First-principles data

Hf at the Σ9 (221)[1-10] symmetric tilt grain boundary in fcc Cu, substituting for Cu 2.2 Å from the boundary plane, one solute atom per 0.77 nm²
functional: r2SCAN
remark: this method missed its lab check
segregation energy relative to a substitutional site in bulk Cu (negative = favorable segregation): -0.15 eV